Simulation summary

We ran transition-state theory on r²SCAN+rVV10 (no better than guessing on published processes) on the initial uptake of trimethylaluminium after the inhibitor aniline (100 Pa; a full layer wherever it stays) on clean tungsten (110) versus OH-terminated amorphous SiO2 (4.1 OH/nm²) (P_prec = 10 Pa) (remark: this method missed its lab check on sticking probabilities; first steps on ideal surfaces, not a film's selectivity; one patch of a glass that a learned potential made; the slab has a lower form; this approach missed its lab check on selectivity; uptake on W(110) is rough) and found that its log10 of the ratio of the uptake rate on W(110) to that on SiO2 at 150 °C is 0.0.